Task: estimate the r2SCAN result for H trapped at a vacancy of Ti in TiSi2 (space group Fddd) (H next to 2 Si and 1 Ti).
Answer: vibrational energy ħω of H in the fixed host (lowest of three modes) 59 meV, vibrational energy ħω of H in the fixed host (middle of three modes) 127 meV and vibrational energy ħω of H in the fixed host (highest of three modes) 156 meV